Computed values

Compound, Case, Method, Remark, ¹⁷O quadrupole coupling C_Q (eQV_zz/h) [MHz]
a-InGaZnO4, "O atom (bonded to 3 In and 1 Zn at 2.06 to 2.20 Å), pristine structure from quench run 3", LAK on r2SCAN geometries, such values missed their lab check; a learned potential made the glass, 1.83